* (110)-oriented La2AsSe surface (space group P4/mmm), 6.1 Å thick film: r2SCAN+SOC (remark: doubtful: it includes the strain energy of another functional's geometry) surface energy σ 0.64 J/m²
* (100)-oriented BaCaCdPAs surface (space group Cmc2_1), 6.5 Å thick film: HSE06 calculated band gap 1.00 eV
* (100)-oriented Au9Sn surface (space group C2/m), 18.6 Å thick film: HISS vacuum work function 5.09 eV
* Mg2MoPd9 (space group P4/mmm), Zn-on-Mg substitution, sublattice concentration 1/8: PET-OMat-S (machine-learned potential) energy of substitution 0.62 eV
* (100)-oriented HfV2P surface (space group Cmcm), 6.7 Å thick film: HISS calculated band gap 0.00 eV
* PdSi7O16 (space group P1), well-separated dopants: r2SCAN shortest Pd–Pd distance 5.093 Å
* (010)-oriented Mg2La3Au3Sn surface (space group Amm2), 13.1 Å thick film: r2SCAN+SOC DOS within ~0.2 eV of E_F 0.741 states/eV per atom
* PtAgBi6 (space group R-3): r2SCAN (remark: doubtful) DOS within ~0.4 eV of E_F 0.454 states/eV per atom
* Ta5Sb4 (space group I4/m): r2SCAN DOS within ~0.2 eV of E_F 0.386 states/eV per atom
* BaCa3Zn2N2Sb2 (space group Pm): r2SCAN volume per atom 23.7 A^3/atom
* Na2MnBr2Cl2 (space group Pmm2): PBEsol G_Hill 10.41 GPa, Hill-averaged Young's modulus 26.08 GPa, maximum phonon frequency at Γ (simulation cell) 221.3 cm-1, largest on-site spin moment 4.463 μB, Poisson's ratio (Voigt–Reuss–Hill average) 0.253, isotropic aggregate V_P 3.234 km/s
* TlFeBr3 (space group Pnma): r2SCAN volume per atom 28.3 A^3/atom